Relaxed structures from a DFT study of Mg on Si's site at the C core of the basal 90° Shockley partial in SiC (P63mc)

They can include metastable forms and reference structures, such as a clean host or a free molecule. Learned potentials proposed many of the starting structures, and made any amorphous part.

The defect in the dipole's cell (C448MgSi447, charge +2), relaxed in r2SCAN:
896
Lattice="19.5304 -20.1947 -1.4829 17.7455 20.1947 1.5496 0 0 12.3107" pbc="T T T"
C 7.024 -2.954 -0.084
Si 5.3 -2.268 -0.076
C 19.102 -17.97 -0.026
Si 20.902 -17.344 -0.025
C 15.689 -15.424 -0.008
C 20.984 -15.45 -0.004
Si 17.465 -14.8 -0.002
Si 22.777 -14.821 0.002
C 17.5 -12.908 0.017
C 22.815 -12.916 0.026
Si 15.738 -12.277 0.017
Si 21.042 -12.284 0.024
Si 26.387 -12.302 0.048
C 10.429 -10.419 0.024
C 15.737 -10.399 0.033
C 21.052 -10.388 0.041
Si 13.965 -9.784 0.034
Si 19.273 -9.76 0.041
Si 24.618 -9.743 0.05
C 8.648 -7.957 0.006
Si 10.423 -7.374 0.037
C 31.811 -5.312 0.03
Si 6.941 -4.859 -0.033
Si 28.18 -4.589 0.039
C 33.729 -2.808 -0.001
C 28.172 -2.615 0.009
Si 31.961 -2.153 -0.016
C 26.399 -10.387 0.053
C 13.943 -7.906 0.05
C 19.25 -7.863 0.059
C 24.615 -7.826 0.064
C 29.973 -7.82 0.053
Si 15.699 -7.263 0.058
Si 21.022 -7.23 0.064
Si 26.398 -7.179 0.065
C 10.415 -5.524 0.059
C 15.645 -5.378 0.08
C 20.968 -5.337 0.084
C 26.383 -5.256 0.079
Si 12.141 -4.835 0.076
Si 17.393 -4.73 0.085
Si 22.737 -4.694 0.091
C 12.074 -2.938 0.116
C 17.275 -2.835 0.107
C 22.622 -2.798 0.118
Si 10.303 -2.457 0.128
Si 15.481 -2.222 0.115
Si 20.793 -2.189 0.112
Si 26.248 -2.098 0.125
C 15.238 -0.335 0.14
C 20.58 -0.304 0.13
Si 18.768 0.324 0.12
Si 13.412 0.284 0.178
Si 24.059 0.385 0.179
C 25.929 -0.217 0.285
C 9.705 -0.612 0.423
C 8.429 -0.64 1.239
C 29.62 -0.2 1.333
C 2.898 -0.321 1.446
Si 4.722 0.292 1.389
Si 31.425 0.393 1.448
C 4.941 2.188 1.442
Si 6.786 2.817 1.426
Si 18.247 -17.331 1.516
C 23.656 -15.464 1.539
C 18.329 -15.441 1.533
Si 14.836 -14.775 1.535
Si 20.111 -14.81 1.538
Si 7.766 -7.361 1.539
C 7.781 -5.499 1.524
C 4.427 -2.9 1.47
C 30.997 -2.758 1.538
Si 7.887 -2.455 1.486
Si 2.704 -2.217 1.467
Si 34.666 -2.186 1.533
Si 29.209 -2.068 1.512
C 34.872 -0.291 1.497
Si 36.68 0.334 1.51
C 31.585 2.277 1.509
Si 33.365 2.885 1.521
Si 28.165 3.03 1.546
C 6.812 4.72 1.511
C 28.18 4.87 1.546
Si 29.95 5.454 1.547
Si 10.431 10.444 1.544
C 15.799 12.311 1.532
C 21.101 12.283 1.537
Si 17.584 12.931 1.53
Si 22.873 12.883 1.538
Si 12.242 12.977 1.53
C 17.644 14.824 1.511
C 22.913 14.766 1.517
Si 19.434 15.448 1.507
Si 14.098 15.486 1.507
C 19.553 17.347 1.479
Si 17.808 17.995 1.479
C 14.858 -12.895 1.553
C 20.152 -12.912 1.559
C 25.485 -12.927 1.583
Si 13.094 -12.274 1.554
Si 18.385 -12.282 1.559
Si 23.71 -12.286 1.571
C 13.089 -10.409 1.568
C 18.389 -10.394 1.576
C 23.723 -10.382 1.585
Si 11.315 -9.813 1.567
Si 16.615 -9.767 1.576
Si 21.941 -9.751 1.584
Si 27.291 -9.741 1.595
C 11.304 -7.952 1.577
C 16.589 -7.877 1.594
C 21.928 -7.847 1.6
C 27.296 -7.814 1.601
Si 13.056 -7.306 1.59
Si 18.353 -7.244 1.6
Si 23.706 -7.208 1.605
Si 29.08 -7.171 1.592
C 13.019 -5.429 1.613
C 18.295 -5.355 1.62
C 23.666 -5.307 1.623
C 29.093 -5.236 1.58
Si 9.551 -4.947 1.604
Si 14.753 -4.758 1.622
Si 20.054 -4.714 1.626
Si 30.925 -4.663 1.568
Si 25.446 -4.647 1.627
C 14.643 -2.861 1.648
C 19.933 -2.82 1.647
Si 18.124 -2.202 1.646
C 10.492 2.101 1.632
C 15.935 2.201 1.639
C 21.253 2.229 1.637
C 26.434 2.39 1.642
Si 12.299 2.781 1.636
Si 17.7 2.839 1.632
Si 22.988 2.88 1.642
C 12.236 4.679 1.599
C 17.614 4.725 1.606
C 22.923 4.76 1.606
Si 8.625 5.312 1.557
Si 14.022 5.336 1.6
Si 19.378 5.366 1.603
Si 24.664 5.431 1.595
C 8.638 7.238 1.555
C 13.993 7.242 1.577
C 19.339 7.257 1.581
C 24.644 7.298 1.576
C 29.955 7.319 1.562
Si 12.207 7.875 1.569
Si 17.558 7.88 1.577
Si 22.868 7.892 1.578
Si 28.181 7.92 1.565
C 12.208 9.786 1.552
C 17.55 9.77 1.557
C 22.857 9.764 1.563
Si 15.776 10.409 1.551
Si 21.088 10.395 1.557
Si 26.397 10.374 1.566
C 9.573 -3.114 1.665
C 25.358 -2.742 1.659
Si 12.858 -2.276 1.666
Si 23.493 -2.162 1.659
C 12.511 -0.39 1.722
C 17.914 -0.317 1.658
C 23.246 -0.279 1.703
Si 16.098 0.31 1.668
Si 21.426 0.341 1.667
Si 10.643 0.229 1.89
Si 26.64 0.553 1.901
Si 7.426 0.258 2.745
Si 28.84 0.555 2.841
C 5.599 -0.364 2.899
C 6.998 -3.004 3.009
Si 5.32 -2.263 2.987
C 32.238 -0.264 2.992
Si 2.054 0.324 2.981
Si 34.039 0.35 3.034
C 7.671 2.128 2.969
C 2.238 2.215 2.995
Si 4.054 2.834 2.983
Si 5.925 5.357 3.04
C 14.975 14.843 3.049
Si 16.777 15.465 3.046
C 16.892 17.364 3.022
C 19.102 -17.969 3.054
Si 20.901 -17.342 3.054
C 15.69 -15.425 3.069
C 20.983 -15.449 3.075
Si 17.465 -14.801 3.075
Si 22.774 -14.822 3.08
C 17.5 -12.908 3.094
C 22.814 -12.917 3.104
Si 15.739 -12.277 3.095
Si 21.041 -12.284 3.102
Si 26.387 -12.303 3.126
C 10.429 -10.419 3.102
C 15.737 -10.398 3.111
C 21.052 -10.389 3.119
C 26.4 -10.388 3.131
Si 13.965 -9.783 3.111
Si 19.273 -9.76 3.119
Si 24.618 -9.743 3.128
C 8.649 -7.956 3.084
C 13.943 -7.904 3.126
C 19.251 -7.863 3.136
C 24.615 -7.826 3.141
C 29.974 -7.821 3.131
Si 10.423 -7.37 3.117
Si 15.699 -7.262 3.135
Si 21.022 -7.23 3.142
Si 26.399 -7.176 3.143
C 10.418 -5.52 3.141
C 31.813 -5.315 3.109
Si 6.927 -4.876 3.054
Si 28.179 -4.579 3.117
C 33.735 -2.811 3.078
C 28.17 -2.6 3.083
Si 31.968 -2.153 3.065
C 34.205 2.239 3.057
C 29.013 2.398 3.054
Si 9.531 2.711 3.135
Si 30.772 2.949 3.058
C 9.525 4.637 3.115
C 14.934 4.709 3.143
C 20.276 4.736 3.146
C 25.546 4.832 3.135
C 30.814 4.818 3.078
Si 11.32 5.306 3.129
Si 16.709 5.354 3.14
Si 22.029 5.382 3.142
Si 27.3 5.469 3.096
C 11.311 7.227 3.108
C 16.671 7.251 3.119
C 21.996 7.266 3.12
C 27.295 7.326 3.102
Si 9.531 7.876 3.094
Si 14.885 7.875 3.113
Si 20.219 7.883 3.117
Si 25.519 7.911 3.113
C 9.538 9.796 3.084
C 14.882 9.774 3.093
C 20.207 9.766 3.098
C 25.511 9.77 3.106
Si 13.106 10.421 3.088
Si 18.437 10.402 3.093
Si 23.737 10.381 3.1
C 13.127 12.333 3.072
C 18.456 12.297 3.073
C 23.739 12.255 3.082
Si 14.92 12.946 3.068
Si 20.231 12.913 3.072
C 20.286 14.801 3.051
Si 22.064 15.408 3.053
C 15.645 -5.377 3.156
C 20.969 -5.337 3.16
C 26.383 -5.253 3.156
Si 12.144 -4.831 3.159
Si 17.393 -4.729 3.162
Si 22.737 -4.693 3.168
C 12.089 -2.942 3.202
C 17.273 -2.835 3.182
C 22.623 -2.796 3.192
Si 10.334 -2.416 3.232
Si 15.477 -2.223 3.189
Si 20.794 -2.188 3.187
Si 26.227 -2.079 3.207
C 15.229 -0.337 3.206
C 20.583 -0.303 3.201
Si 18.77 0.324 3.192
C 13.236 2.169 3.183
C 18.605 2.215 3.173
C 23.868 2.26 3.186
Si 15.017 2.819 3.172
Si 20.356 2.852 3.172
Si 25.567 2.975 3.177
Si 13.396 0.279 3.254
Si 24.05 0.372 3.267
C 25.843 -0.222 3.373
C 9.89 -0.573 3.521
C 8.316 -0.567 4.116
C 29.625 -0.196 4.397
C 4.433 -2.878 4.538
Si 7.89 -2.4 4.518
Si 2.707 -2.215 4.54
C 2.922 -0.319 4.507
Si 4.741 0.299 4.463
Si 31.415 0.387 4.518
C 4.933 2.188 4.519
Si 6.765 2.788 4.519
C 17.992 19.891 4.537
Si 18.246 -17.331 4.594
C 23.656 -15.467 4.617
C 18.328 -15.441 4.612
Si 14.835 -14.776 4.611
Si 20.111 -14.81 4.617
C 14.858 -12.895 4.63
C 20.151 -12.912 4.637
Si 13.094 -12.274 4.631
Si 18.384 -12.282 4.637
Si 23.711 -12.29 4.648
C 13.09 -10.409 4.646
Si 11.315 -9.813 4.644
Si 7.767 -7.36 4.618
C 7.782 -5.502 4.602
Si 30.924 -4.66 4.645
C 30.998 -2.758 4.614
Si 34.668 -2.186 4.612
Si 29.21 -2.054 4.585
C 34.875 -0.292 4.58
Si 36.678 0.335 4.593
C 31.588 2.274 4.585
Si 33.364 2.883 4.598
Si 28.166 3.025 4.611
C 6.816 4.69 4.575
C 28.179 4.869 4.622
Si 8.623 5.298 4.637
Si 29.95 5.452 4.622
C 8.636 7.227 4.632
C 29.954 7.319 4.639
Si 12.205 7.869 4.645
Si 28.181 7.92 4.642
C 12.207 9.782 4.628
C 17.55 9.77 4.635
C 22.856 9.764 4.641
Si 10.431 10.443 4.622
Si 15.776 10.408 4.629
Si 21.087 10.393 4.635
Si 26.397 10.375 4.644
C 15.799 12.311 4.61
C 21.098 12.279 4.615
Si 17.583 12.93 4.608
Si 22.868 12.876 4.618
Si 12.243 12.976 4.608
C 17.642 14.823 4.589
C 22.905 14.75 4.598
Si 19.431 15.448 4.586
Si 14.1 15.485 4.586
C 19.548 17.346 4.56
Si 17.805 17.995 4.559
C 25.487 -12.937 4.656
C 18.389 -10.394 4.654
C 23.725 -10.385 4.662
Si 16.615 -9.767 4.654
Si 21.942 -9.753 4.662
Si 27.292 -9.741 4.672
C 11.305 -7.952 4.655
C 16.59 -7.876 4.671
C 21.928 -7.848 4.678
C 27.297 -7.813 4.679
Si 13.058 -7.306 4.668
Si 18.353 -7.244 4.677
Si 23.706 -7.208 4.683
Si 29.08 -7.169 4.668
C 13.024 -5.431 4.692
C 18.296 -5.355 4.696
C 23.664 -5.307 4.701
C 29.092 -5.233 4.656
Si 9.544 -4.927 4.676
Si 14.757 -4.758 4.7
Si 20.054 -4.714 4.702
Si 25.444 -4.646 4.705
C 9.56 -3.09 4.735
C 14.655 -2.863 4.729
C 19.934 -2.819 4.722
C 25.35 -2.745 4.739
Si 12.876 -2.267 4.748
Si 18.126 -2.203 4.721
Si 23.485 -2.158 4.738
C 17.915 -0.317 4.729
Si 16.099 0.309 4.74
Si 21.416 0.339 4.749
C 10.507 2.089 4.716
C 15.935 2.201 4.714
C 21.247 2.229 4.716
C 26.431 2.389 4.713
Si 12.303 2.776 4.715
Si 17.7 2.838 4.708
Si 22.983 2.878 4.717
C 12.236 4.675 4.676
C 17.614 4.725 4.683
C 22.92 4.76 4.685
Si 14.021 5.335 4.676
Si 19.378 5.365 4.68
Si 24.661 5.433 4.672
C 13.992 7.241 4.654
C 19.339 7.257 4.659
C 24.642 7.3 4.655
Si 17.558 7.88 4.655
Si 22.867 7.893 4.656
C 12.572 -0.381 4.825
C 23.217 -0.279 4.786
Si 10.714 0.194 4.955
Si 26.622 0.545 4.955
Si 7.471 0.225 5.8
Si 28.829 0.548 5.892
C 5.618 -0.358 5.968
C 7.68 2.114 6.042
C 19.102 -17.969 6.132
Si 20.902 -17.343 6.134
C 15.689 -15.425 6.147
Si 6.934 -4.858 6.123
C 7.013 -2.98 6.07
Si 5.331 -2.256 6.061
Si 31.967 -2.152 6.14
C 32.235 -0.264 6.069
Si 2.071 0.323 6.055
Si 34.034 0.351 6.112
C 2.24 2.214 6.073
C 34.205 2.239 6.135
C 29.009 2.394 6.125
Si 4.052 2.832 6.067
Si 30.769 2.945 6.128
Si 5.927 5.344 6.115
C 13.127 12.331 6.149
Si 14.92 12.945 6.146
Si 20.232 12.915 6.15
C 14.975 14.842 6.128
C 20.287 14.805 6.129
Si 22.066 15.416 6.126
Si 16.777 15.464 6.125
C 16.893 17.363 6.103
C 20.983 -15.45 6.153
Si 17.464 -14.801 6.153
Si 22.775 -14.824 6.16
C 17.5 -12.908 6.172
C 22.814 -12.919 6.182
Si 15.739 -12.277 6.172
Si 21.041 -12.285 6.18
Si 26.388 -12.304 6.201
C 10.429 -10.42 6.179
C 15.738 -10.399 6.189
C 21.052 -10.389 6.196
C 26.4 -10.388 6.207
Si 13.966 -9.784 6.188
Si 19.273 -9.76 6.196
Si 24.618 -9.743 6.205
C 8.65 -7.957 6.162
C 13.945 -7.906 6.203
C 19.25 -7.863 6.213
C 24.615 -7.826 6.219
C 29.973 -7.821 6.207
Si 10.423 -7.366 6.191
Si 15.7 -7.263 6.212
Si 21.022 -7.23 6.219
Si 26.398 -7.176 6.22
C 10.416 -5.514 6.212
C 15.649 -5.378 6.233
C 20.967 -5.337 6.238
C 26.382 -5.254 6.233
C 31.812 -5.315 6.186
Si 12.145 -4.83 6.233
Si 17.396 -4.73 6.239
Si 22.736 -4.693 6.245
Si 28.177 -4.578 6.192
C 33.734 -2.811 6.156
C 28.166 -2.6 6.159
Si 9.543 2.7 6.208
Si 20.354 2.852 6.25
Si 25.565 2.974 6.245
C 9.527 4.63 6.194
C 14.936 4.711 6.22
C 20.275 4.736 6.224
C 25.544 4.832 6.211
C 30.813 4.816 6.154
Si 11.321 5.303 6.206
Si 16.71 5.355 6.218
Si 22.028 5.382 6.219
Si 27.299 5.468 6.17
C 11.311 7.224 6.186
C 16.672 7.252 6.196
C 21.995 7.266 6.198
C 27.294 7.325 6.179
Si 9.531 7.872 6.171
Si 14.885 7.875 6.19
Si 20.218 7.882 6.195
Si 25.519 7.911 6.19
C 9.538 9.794 6.161
C 14.883 9.774 6.171
C 20.207 9.765 6.177
C 25.511 9.77 6.184
Si 13.106 10.419 6.165
Si 18.437 10.403 6.171
Si 23.737 10.381 6.178
C 18.457 12.299 6.151
C 23.74 12.254 6.161
C 12.091 -2.942 6.275
C 17.282 -2.836 6.26
C 22.619 -2.798 6.272
Si 10.331 -2.418 6.298
Si 15.491 -2.222 6.267
Si 20.791 -2.187 6.266
Si 26.223 -2.079 6.281
C 15.26 -0.336 6.29
C 20.572 -0.304 6.282
Si 13.442 0.28 6.329
Si 18.764 0.323 6.272
Si 24.039 0.371 6.337
C 13.246 2.17 6.263
C 18.602 2.214 6.252
C 23.864 2.26 6.261
Si 15.021 2.821 6.25
C 25.832 -0.222 6.442
C 9.892 -0.581 6.585
C 8.332 -0.562 7.194
C 29.618 -0.199 7.466
Si 4.764 0.299 7.543
C 4.443 -2.874 7.615
Si 7.897 -2.392 7.588
Si 2.714 -2.215 7.619
C 2.939 -0.318 7.584
Si 31.407 0.388 7.587
C 4.941 2.187 7.598
Si 6.771 2.786 7.597
C 19.554 17.349 7.637
Si 17.808 17.995 7.637
C 18.003 19.892 7.615
Si 18.244 -17.331 7.672
C 23.659 -15.468 7.694
C 18.327 -15.441 7.689
Si 14.834 -14.776 7.687
Si 20.111 -14.811 7.695
C 14.857 -12.896 7.708
C 20.151 -12.912 7.715
C 25.486 -12.929 7.729
Si 13.093 -12.274 7.708
Si 18.384 -12.283 7.714
Si 23.71 -12.287 7.724
C 13.09 -10.41 7.723
C 18.389 -10.394 7.732
C 23.724 -10.383 7.74
Si 11.316 -9.813 7.72
Si 16.615 -9.767 7.732
Si 21.941 -9.752 7.739
Si 27.291 -9.741 7.749
C 11.306 -7.952 7.729
C 16.59 -7.877 7.749
Si 7.767 -7.358 7.694
Si 13.059 -7.309 7.742
Si 29.079 -7.17 7.745
C 7.782 -5.498 7.676
C 29.091 -5.234 7.732
Si 9.545 -4.931 7.749
Si 30.923 -4.662 7.721
C 30.994 -2.759 7.69
Si 34.665 -2.186 7.69
Si 29.206 -2.058 7.658
C 34.868 -0.291 7.66
Si 36.679 0.335 7.67
C 31.585 2.274 7.66
Si 33.361 2.884 7.674
Si 28.165 3.026 7.678
C 6.819 4.687 7.651
C 28.179 4.869 7.698
Si 8.626 5.297 7.714
Si 24.661 5.432 7.748
Si 29.949 5.452 7.696
C 8.636 7.226 7.71
C 13.993 7.242 7.731
C 19.339 7.257 7.737
C 24.643 7.299 7.733
C 29.955 7.318 7.716
Si 12.205 7.869 7.723
Si 17.558 7.88 7.732
Si 22.867 7.893 7.734
Si 28.181 7.919 7.719
C 12.207 9.782 7.705
C 17.551 9.771 7.713
C 22.856 9.764 7.719
Si 10.431 10.443 7.698
Si 15.777 10.409 7.707
Si 21.088 10.395 7.712
Si 26.398 10.375 7.722
C 15.8 12.311 7.688
C 21.1 12.282 7.692
Si 17.584 12.931 7.686
Si 22.871 12.882 7.694
Si 12.242 12.976 7.685
C 17.644 14.825 7.667
C 22.909 14.762 7.672
Si 14.099 15.485 7.663
Si 19.433 15.45 7.663
C 21.927 -7.848 7.755
C 27.296 -7.814 7.756
Si 18.353 -7.244 7.755
Si 23.705 -7.208 7.76
C 13.028 -5.436 7.764
C 18.296 -5.355 7.775
C 23.663 -5.308 7.779
Si 14.761 -4.76 7.775
Si 20.054 -4.714 7.781
Si 25.443 -4.649 7.781
C 9.564 -3.095 7.809
C 14.664 -2.865 7.803
C 19.935 -2.82 7.804
C 25.348 -2.746 7.816
Si 12.888 -2.273 7.816
Si 18.127 -2.203 7.802
Si 23.483 -2.16 7.816
C 17.919 -0.317 7.816
Si 16.108 0.31 7.824
Si 21.41 0.339 7.827
C 10.516 2.08 7.794
C 15.937 2.201 7.795
C 21.247 2.229 7.794
C 26.429 2.392 7.784
Si 12.309 2.778 7.79
Si 17.701 2.838 7.787
Si 22.982 2.88 7.791
C 12.238 4.676 7.754
C 17.614 4.725 7.762
C 22.92 4.761 7.763
Si 14.023 5.336 7.753
Si 19.378 5.365 7.759
C 12.599 -0.385 7.89
C 23.213 -0.28 7.863
Si 10.76 0.183 7.998
Si 26.612 0.548 8.005
Si 7.498 0.252 8.842
Si 28.814 0.555 8.942
C 7.018 -2.978 9.145
Si 5.337 -2.254 9.145
C 5.649 -0.357 9.061
Si 2.073 0.324 9.127
C 7.69 2.125 9.133
C 19.102 -17.97 9.207
Si 20.903 -17.344 9.21
C 20.984 -15.451 9.23
C 15.687 -15.425 9.225
Si 17.464 -14.801 9.231
Si 22.777 -14.823 9.237
C 17.499 -12.909 9.25
Si 15.738 -12.277 9.25
C 8.65 -7.956 9.238
Si 6.937 -4.863 9.2
C 33.728 -2.808 9.234
C 28.162 -2.607 9.234
Si 31.958 -2.155 9.218
C 32.205 -0.263 9.154
Si 34.026 0.353 9.194
C 2.246 2.214 9.15
C 34.199 2.24 9.213
C 29.007 2.392 9.197
Si 4.064 2.828 9.152
Si 30.767 2.948 9.2
C 30.811 4.816 9.231
Si 5.926 5.355 9.19
Si 27.301 5.466 9.247
Si 9.532 7.876 9.248
C 9.538 9.796 9.237
C 14.883 9.775 9.248
Si 13.106 10.421 9.242
Si 18.438 10.403 9.248
C 13.127 12.333 9.227
C 18.458 12.3 9.229
C 23.741 12.255 9.236
Si 14.92 12.946 9.224
Si 20.234 12.916 9.227
C 14.975 14.843 9.206
C 20.291 14.807 9.206
Si 22.071 15.42 9.202
Si 16.777 15.465 9.202
C 16.892 17.364 9.18
C 22.815 -12.917 9.258
Si 21.042 -12.284 9.257
Si 26.388 -12.302 9.278
C 10.43 -10.419 9.256
C 15.737 -10.399 9.267
C 21.052 -10.389 9.274
C 26.399 -10.387 9.284
Si 13.966 -9.784 9.266
Si 19.273 -9.76 9.274
Si 24.618 -9.743 9.283
C 13.944 -7.905 9.282
C 19.25 -7.863 9.292
C 24.614 -7.826 9.296
C 29.973 -7.82 9.285
Si 10.425 -7.371 9.266
Si 15.699 -7.263 9.291
Si 21.022 -7.23 9.297
Si 26.398 -7.178 9.298
C 10.421 -5.52 9.285
C 15.647 -5.378 9.313
C 20.968 -5.337 9.317
C 26.381 -5.255 9.311
C 31.81 -5.313 9.264
Si 12.156 -4.844 9.307
Si 17.395 -4.73 9.318
Si 22.737 -4.693 9.324
Si 28.176 -4.584 9.268
C 12.119 -2.963 9.346
C 17.279 -2.836 9.34
Si 15.486 -2.223 9.347
Si 20.792 -2.188 9.346
C 13.245 2.171 9.344
C 18.604 2.215 9.331
C 23.867 2.262 9.338
Si 9.546 2.708 9.281
Si 15.023 2.822 9.329
Si 20.355 2.852 9.329
Si 25.567 2.975 9.314
C 9.53 4.634 9.271
C 14.936 4.711 9.298
C 20.275 4.737 9.303
C 25.546 4.831 9.29
Si 11.323 5.306 9.283
Si 16.711 5.355 9.295
Si 22.028 5.383 9.297
C 11.312 7.227 9.264
C 16.672 7.252 9.274
C 21.996 7.266 9.276
C 27.295 7.323 9.257
Si 14.886 7.876 9.267
Si 20.218 7.883 9.273
Si 25.52 7.91 9.268
C 20.207 9.766 9.254
C 25.511 9.77 9.261
Si 23.737 10.382 9.254
C 22.622 -2.797 9.353
Si 10.372 -2.468 9.361
Si 26.224 -2.091 9.354
C 15.253 -0.337 9.374
C 20.577 -0.303 9.366
Si 13.435 0.283 9.405
Si 18.767 0.324 9.355
Si 24.03 0.376 9.408
C 25.837 -0.225 9.506
C 9.967 -0.635 9.605
C 8.507 -0.677 10.037
C 29.528 -0.194 10.557
Si 4.765 0.29 10.64
Si 18.246 -17.331 10.748
C 4.439 -2.891 10.686
Si 7.926 -2.421 10.66
Si 2.713 -2.218 10.695
Si 29.186 -2.075 10.743
C 2.926 -0.322 10.656
C 34.871 -0.291 10.732
Si 36.681 0.335 10.744
Si 31.399 0.405 10.677
C 4.956 2.185 10.686
C 31.575 2.28 10.741
Si 6.797 2.818 10.709
C 6.816 4.719 10.718
C 17.644 14.825 10.744
C 22.912 14.759 10.747
Si 19.434 15.45 10.74
Si 14.097 15.486 10.741
C 19.555 17.348 10.712
Si 17.809 17.995 10.713
C 18.004 19.891 10.688
C 23.659 -15.465 10.771
C 18.328 -15.441 10.766
Si 14.835 -14.776 10.767
Si 20.111 -14.811 10.771
C 14.857 -12.896 10.786
C 20.152 -12.912 10.792
C 25.487 -12.928 10.811
Si 13.093 -12.274 10.786
Si 18.384 -12.283 10.792
Si 23.711 -12.287 10.803
C 13.089 -10.409 10.801
C 18.389 -10.394 10.809
C 23.724 -10.382 10.818
Si 11.315 -9.814 10.798
Si 16.615 -9.767 10.809
Si 21.941 -9.752 10.817
Si 27.291 -9.741 10.827
C 11.304 -7.952 10.808
C 16.589 -7.877 10.827
C 21.927 -7.847 10.833
C 27.295 -7.814 10.834
Si 7.766 -7.361 10.772
Si 13.058 -7.31 10.824
Si 18.353 -7.244 10.833
Si 23.706 -7.208 10.838
Si 29.079 -7.172 10.823
C 7.783 -5.501 10.754
C 13.024 -5.435 10.848
C 29.091 -5.236 10.81
Si 9.551 -4.951 10.826
Si 30.92 -4.661 10.799
C 30.985 -2.751 10.768
Si 34.666 -2.186 10.766
Si 33.361 2.886 10.753
Si 28.173 3.02 10.753
C 12.238 4.679 10.832
C 17.614 4.726 10.84
C 22.922 4.761 10.841
C 28.179 4.862 10.777
Si 8.629 5.312 10.793
Si 14.023 5.337 10.83
Si 19.378 5.366 10.837
Si 24.663 5.431 10.827
Si 29.95 5.451 10.774
C 8.638 7.237 10.785
C 13.993 7.243 10.809
C 19.339 7.257 10.815
C 24.643 7.298 10.811
C 29.954 7.317 10.794
Si 12.208 7.875 10.8
Si 17.558 7.88 10.81
Si 22.868 7.893 10.812
Si 28.181 7.919 10.797
C 12.208 9.786 10.782
C 17.55 9.771 10.79
C 22.857 9.764 10.796
Si 10.431 10.444 10.776
Si 15.776 10.409 10.784
Si 21.088 10.395 10.79
Si 26.398 10.375 10.799
C 15.8 12.311 10.766
C 21.101 12.282 10.77
Si 17.584 12.931 10.764
Si 22.872 12.881 10.77
Si 12.242 12.977 10.763
C 18.295 -5.355 10.854
C 23.665 -5.307 10.857
Si 14.757 -4.76 10.856
Si 20.054 -4.714 10.86
Si 25.445 -4.65 10.861
C 9.579 -3.123 10.873
C 14.654 -2.863 10.886
C 19.933 -2.82 10.882
C 25.357 -2.744 10.897
Si 12.875 -2.277 10.899
Si 18.125 -2.203 10.881
Si 23.489 -2.161 10.896
C 17.916 -0.317 10.895
C 23.234 -0.278 10.946
Si 16.102 0.31 10.905
Si 21.419 0.34 10.908
C 10.503 2.091 10.873
C 15.936 2.202 10.874
C 21.252 2.229 10.873
C 26.438 2.383 10.862
Si 12.308 2.782 10.87
Si 17.701 2.839 10.866
Si 22.986 2.882 10.871
C 12.564 -0.384 10.974
Si 26.556 0.556 11.044
Si 10.727 0.215 11.06
Mg 7.482 0.28 11.824
Si 28.9 0.567 12.112
C 5.47 -0.435 12.184
C 32.218 -0.261 12.22
Si 2.07 0.32 12.209
C 2.242 2.212 12.226
C 7.723 2.304 12.228
Si 4.06 2.83 12.225
Si 34.033 0.352 12.264
C 34.201 2.24 12.289
C 28.998 2.394 12.288
Si 30.773 2.951 12.291
C 9.554 4.677 12.348
C 30.809 4.816 12.312
Si 5.93 5.355 12.272
Si 27.303 5.467 12.327
C 11.319 7.24 12.341
C 27.296 7.324 12.334
Si 9.534 7.879 12.326
Si 14.885 7.876 12.346
Si 25.52 7.91 12.345
C 9.538 9.798 12.316
C 14.882 9.775 12.326
C 20.208 9.767 12.332
C 25.511 9.77 12.339
Si 13.106 10.421 12.32
Si 18.437 10.403 12.326
Si 23.737 10.381 12.332
C 13.127 12.333 12.304
C 18.457 12.298 12.306
C 23.74 12.255 12.315
Si 14.92 12.946 12.301
Si 20.233 12.915 12.305
C 14.974 14.844 12.283
C 20.289 14.803 12.283
Si 22.069 15.413 12.276
Si 16.778 15.465 12.279
C 16.892 17.364 12.256
C 13.238 2.172 12.421
C 18.606 2.215 12.408
C 23.875 2.264 12.416
Si 9.52 2.759 12.363
Si 15.019 2.822 12.408
Si 20.357 2.853 12.406
Si 25.575 2.974 12.413
C 14.934 4.711 12.376
C 20.276 4.737 12.38
C 25.55 4.828 12.366
Si 11.329 5.325 12.362
Si 16.709 5.355 12.373
Si 22.029 5.383 12.375
C 16.671 7.252 12.351
C 21.996 7.266 12.354
Si 20.219 7.883 12.351
C 18.001 19.89 13.764
